DFT results

Within r2SCAN meta-GGA, rubidium tetraperoxoniobate (I-42m) is found to have a distance to the next valence band of 0.06 eV.

Within r2SCAN+rVV10, Zr3Sn2S8 (C2/m) is found to have an elastic constant (C44) of 27.9 GPa, an elastic constant (C55) of 25.6 GPa, an elastic constant (C66) of 8.9 GPa, an elastic constant (C15) of 2.2 GPa, an elastic constant (C25) of 1.0 GPa and an elastic constant (C35) of -6.4 GPa.

K2UZr2Se6 (C2/m) was studied in r2SCAN+rVV10, where its nearest neighbours (Zr–Se) equals 2.73 Å, its nearest neighbours (U–Se) equals 2.88 Å and its nearest neighbours (K–Se) equals 3.21 Å.

CsCrH4 (C2/m) was studied in r2SCAN shifted to the HSE06 gap, where its refractive index at long wavelengths equals 1.91, its electronic permittivity equals 3.66, its refractive index at 589 nm equals 2.03, its birefringence at long wavelengths equals 0.332, its birefringence at 589 nm equals 0.471 and its Abbe number equals 6.4.

NaNi2P3O10 (P21/m) was studied in r2SCAN+U, where its mean Bader charge (Na) equals 0.89 e, its mean Bader charge (Ni) equals 1.45 e, its mean Bader charge (P) equals 3.88 e and its mean Bader charge (O) equals -1.54 e.

Within r2SCAN meta-GGA, TiRhPd2 (P4/mmm) is found to have a states at the Fermi level per eV per atom of its element (Ti 3d) of 0.41, a states at the Fermi level per eV per atom of its element (Rh 4d) of 1.21 and a states at the Fermi level per eV per atom of its element (Pd 4d) of 0.72.

Within r2SCAN+rVV10, NaW2O2F9 (P2/c) is found to have an energy of formation of -2.87 eV/atom.

MgZr2Zn6 (P6/mmm) was studied in r2SCAN meta-GGA (remark: metallic, and in good metals electrons carry most of the heat), where its bulk over shear modulus equals 1.56, its longitudinal sound speed equals 5.23 km/s, its transverse sound speed equals 3.07 km/s, its mean sound speed equals 3.40 km/s, its Debye temperature equals 395 K and its minimum lattice thermal conductivity equals 0.96 W/(m K).

Within r2SCAN+U, Eu3Mn2AmO8 (Amm2) is found to have a mean Bader basin volume (Eu) of 16.2 Å³, a mean Bader basin volume (Mn) of 7.3 Å³, a mean Bader basin volume (Am) of 17.9 Å³ and a mean Bader basin volume (O) of 12.6 Å³.

LaRh2Ir (R-3m) was studied in r2SCAN meta-GGA, where its reflectance (450 nm) equals 58 %, its reflectance (550 nm) equals 61 %, its reflectance (633 nm) equals 65 % and its reflectance (650 nm) equals 66 %.

Ce3PrNd2N6 (C2/m) was studied in HSE06 hybrid DFT (remark: 4f levels left out), where its computed band gap equals 0.00 eV.

Within r2SCAN meta-GGA, CaAg2In (Fm-3m) is found to have a volume of 21.5 Å³/atom.

Ba5Ga3 (I4/mcm) was studied in r2SCAN meta-GGA, where its resistivity times mean free path along worst axis equals 56.7 ×10⁻¹⁶ Ω m² and its spin polarisation of current equals 31 %.

Within HSE06 hybrid DFT, niobium pyrophosphate (Pca21) is found to have a computed band gap of 1.77 eV.

CeScSb (I4/mmm) was studied in r2SCAN+rVV10, where its net moment equals 0.96 μB/atom.

Within r2SCAN meta-GGA, Sr2RhO3 (Immm) is found to have an electron mass (along b) of 0.59 m_e and an electron mass (along a) of 2.3 m_e.

CaPdAl (Pnma) was studied in r2SCAN meta-GGA, where its plasma frequency equals 4.18 eV, its rms Fermi velocity equals 5.69 ×10⁵ m/s, its resistivity times mean free path equals 16.9 ×10⁻¹⁶ Ω m², its lowest plasma frequency equals 2.65 eV, its highest plasma frequency equals 5.36 eV and its resistivity times mean free path along best axis equals 10.2 ×10⁻¹⁶ Ω m².

Within r2SCAN meta-GGA, Ti6Al2N (I4/mmm) is found to have a resistivity times mean free path along worst axis of 27.5 ×10⁻¹⁶ Ω m² and a spin polarisation of current of -41 %.

Ca3Pt6Si2 (Im-3m) was studied in r2SCAN meta-GGA, where its mean Bader basin volume (Ca) equals 13.7 Å³, its mean Bader basin volume (Pt) equals 22.3 Å³ and its mean Bader basin volume (Si) equals 13.2 Å³.

Within HSE06 hybrid DFT, Zr2Ni2GaSb (I-42d) is found to have a computed band gap of 0.70 eV.

Within r2SCAN+U, CoMnRuO6 (P42nm) is found to have a resistivity times mean free path along worst axis of 331 ×10⁻¹⁶ Ω m² and a spin polarisation of current of -86 %.

Within HSE06 hybrid DFT, AuGaS2 (R-3m) is found to have a computed least direct gap of 2.44 eV, a computed band gap with spin-orbit coupling of 1.47 eV and a computed least direct gap with spin-orbit coupling of 2.25 eV.

Hf2Ti2N3 (C2/m) was studied in r2SCAN meta-GGA, where its elastic constant (C11) equals 385 GPa, its elastic constant (C12) equals 160 GPa, its elastic constant (C13) equals 169 GPa, its elastic constant (C22) equals 440 GPa, its elastic constant (C23) equals 95.1 GPa and its elastic constant (C33) equals 412 GPa.

Within r2SCAN+rVV10, CsHoZnSe3 (Cmcm) is found to have a quadrupole coupling size (Zn) of 11.0 MHz and a highest NQR line (Zn) of 3.27 MHz.

CaAu2Al (Pnma) was studied in r2SCAN meta-GGA, where its electrons per atom (filled shells, Au 5d) equals 9.7, its band centre from the Fermi level (filled shells, Au 5d) equals -5.12 eV, its electrons per atom (filled shells, Al 3p) equals 2.8 and its band centre from the Fermi level (filled shells, Al 3p) equals -3.22 eV.

Within r2SCAN meta-GGA, La2Rh3IrSi4 (P-4m2) is found to have a computed band gap with spin-orbit coupling of 0.00 eV.

Within r2SCAN meta-GGA, CaCu4Si2 (I4/mcm) is found to have a field gradient Vzz (Ca) of 4.63 ×10²¹ V/m², a field gradient's asymmetry (Ca) of 0.00, a quadrupole coupling size (Ca) of 4.56 MHz, a highest NQR line (Ca) of 0.978 MHz, a field gradient Vzz (Cu) of -2.45 ×10²¹ V/m² and a field gradient's asymmetry (Cu) of 0.29.

Within r2SCAN meta-GGA, Rb2Mo(IO3)6 (R-3) is found to have a quadrupole coupling size (Mo) of 7.70 MHz, a highest NQR line (Mo) of 2.31 MHz, a field gradient Vzz (I) of -54.2 ×10²¹ V/m², a field gradient's asymmetry (I) of 0.31, a quadrupole coupling size (I) of 902 MHz and a highest NQR line (I) of 266 MHz.

YAgAu2 (Pmmn) was studied in r2SCAN meta-GGA, where its plasma frequency equals 5.10 eV, its rms Fermi velocity equals 7.05 ×10⁵ m/s, its resistivity times mean free path equals 14.4 ×10⁻¹⁶ Ω m², its lowest plasma frequency equals 4.58 eV, its highest plasma frequency equals 5.41 eV and its resistivity times mean free path along best axis equals 12.8 ×10⁻¹⁶ Ω m².

Cs5AgAs2 (R-3m) was studied in r2SCAN+rVV10, where its energy of formation equals -0.49 eV/atom.

Within r2SCAN meta-GGA, Al4Si2O8(OH)F3 (Pc) is found to have an electron density of states mass of 0.45 m_e, an effective density of conduction states at 300 K of 7.6e+18 per cm³, a distance to the next conduction band of 1.91 eV, a hole mass of 4.1 m_e, a hole density of states mass of 4.5 m_e and an effective density of valence states at 300 K of 2.4e+20 per cm³.

GaCrSe3 (Pnma) was studied in r2SCAN meta-GGA, where its band centre from the valence band top (filled shells, Se 4p) equals -2.46 eV.